Task: estimate the r²SCAN result for an O atom (bonded to 2 In, 1 Ga and 1 Zn; 3.73 Å from the defect) at interstitial H (charge +1; as a hydroxyl; nearest metals Ga at 2.3 Å, Zn at 2.5 Å, Zn at 2.6 Å, Ga at 2.6 Å and Zn at 2.8 Å) in InGaZnO$_4$ (amorphous, quench rate = 270 K/ps) (remark: such values missed their lab check; a learned potential made the glass; includes a lasting rearrangement of the glass).
Answer: quadrupole coupling C_Q of ¹⁷O 2.97 MHz and field-gradient asymmetry η 0.56

Task: estimate the optB88-vdW//rev-vdW-DF2 result for CH2CH adsorbed on Ir(111) precovered with 3.9 C per nm² (1.03 nm² cell) (remark: the same calculation in rev-vdW-DF2 missed its lab check on clean surfaces; the search may have missed a lower arrangement of the layer).
Answer: formation energy (against CH4(g) and H2(g)) 1.73 eV

Task: estimate the rev-vdW-DF2 result for Ru(PF$_3$)$_4$* → Ru(PF$_3$)$_3$* + PF$_3$* on Ru/Si-terminated RuSi(110) with the CsCl structure (remark: this method missed its lab check; the saddle has no imaginary mode on a rigid slab).
Answer: activation barrier from the adsorbed reactant 0.01 eV

Task: estimate the PBEsol + Landauer transport result for O at the [1-10]-tilt Σ11 (113) symmetric grain boundary in fcc Cu (interstitially segregated, 1.18 solute atoms per square nanometre) (remark: the same calculation in r2SCAN missed its lab check on pure metals' clean boundaries; may not be converged).
Answer: specific resistance added to the clean boundary's 0.109 fΩ m², specific resistance 0.174 fΩ m², mean electron reflection probability 16.5 % and Landauer conductance per area 0.9493 ×10¹⁵ S/m²

Task: estimate the r2SCAN+rVV10 result for a 4-atom W cluster on bare β-Si3N4(0001) (lowest flat-lying form) (remark: the surface is metastable, as it has a lower form; the flat form isn't level).
Answer: shortest W-W distance within the cluster 2.36 Å, shortest distance to a surface N atom 1.93 Å, net Bader charge on the cluster 2.99 e, net Hirshfeld spin moment on the cluster 0.2 μB and adhesion energy against the free cluster frozen in this shape (positive if bound) 16.87 eV

Q: What does r²SCAN give for an O atom (bonded to 2 In and 2 Zn; 2.69 Å from the defect) at interstitial H (charge +1; as a hydroxyl; nearest metals Zn at 2.5 Å, Zn at 2.5 Å, In at 2.8 Å, In at 2.9 Å and In at 3.1 Å) in amorphous In-Zn oxide (In:Zn = 1:1) (remark: such values missed their lab check; a learned potential made the glass)?
A: The quadrupole coupling C_Q of ¹⁷O is 3.53 MHz and the field-gradient asymmetry η is 0.11.

Task: estimate the r2SCAN on r2SCAN+rVV10 geometries result for a surface Zn atom (bonded to 3 O, and to Cl of the adsorbate; 0.1 Å above the adsorbate-free surface's top heavy atom; one of 4 alike) beside the adsorbed product of the step HfCl3* → HfCl2* + Cl* (earlier: HfCl4 dissociates at its bond to Cl) on bare (10-10) facet of hexagonal wurtzite ZnO (adsorbed at a surface density of 0.75 × 10¹⁴ per cm²) (remark: the product may have lower forms).
Answer: Bader charge of Zn (ground state) 1.25 e, Bader charge of Zn (with the core hole, counting its charge) 1.82 e and range of the initial-state Zn 2p3/2 shifts over the like atoms (highest less lowest) 0.33 eV

Task: estimate the r2SCAN on r2SCAN+rVV10 geometries result for a free-standing (10-11) film of 6 cation layers cut from hexagonal (P-3m1) La2O3 (bare slab, Miller indices for a 3.9 × 3.9 × 6.1 Å cell) (remark: not checked against measurements).
Answer: surface energy (mean of both faces) 1.30 J/m2, energy relative to the bulk hexagonal (P-3m1) phase 369.3 meV per cation and magnitude of the difference between its faces' vacuum levels 0.01 eV

Task: estimate the one-shot HSE06 on r2SCAN+rVV10 orbitals and geometries result for a free-standing (01-12) film of 8 cation layers cut from α (corundum, R-3c) Ga2O3 (indexed on a 5.0 × 5.0 × 13.4 Å cell, bare) (remark: not checked against measurements; the k-mesh can miss a band edge).
Answer: ionisation energy (mean of both faces) 7.79 eV, electron affinity (mean of both faces) 3.74 eV and theoretical band gap (counting any surface states) 4.06 eV

Q: What does ωB97M-V//ωB97X-D3(BJ) give for the gas-phase ion-pair formation e⁻ + SeBr(NH2) → Se(NH2)⁺ + Br⁻ + e⁻ (remark: not checked against measurements; spin-contaminated)?
A: The thermochemical threshold energy at 0 K is 7.30 eV.

Q: What does ωB97M-V/SMD//B3LYP-D4 give for the third TS of NH$_3$-promoted hydrolytic Si–N bond scission in aqueous Si(NH$_2$)$_3$-NH$_2$ (a molecular model of silicon nitride) (3 further explicit waters, etchant at 1 mol/L, associative path; at this point: Si-N breaks)?
A: The Si-N Wiberg bond order (bond to the leaving group) is 0.20, the intrinsic atomic orbital charge on the central Si is 1.76 e and the intrinsic atomic orbital charge on the leaving N is -0.82 e.

Q: What does HISS give for a Si dangling bond (backed by three Si, a centre of the Pb family) with added H near the interface of SiO$_2$ on strained Si$_{0.75}$Ge$_{0.25}$(110), lattice-matched in-plane to Si (1.0 Å from interface 1 on the Si$_{0.75}$Ge$_{0.25}$ side) (remark: one site in one model; shallow levels aren't counted; a lower structure may be missing)?
A: The stable charge across the gap of Si0.75Ge0.25 is 0.00 e.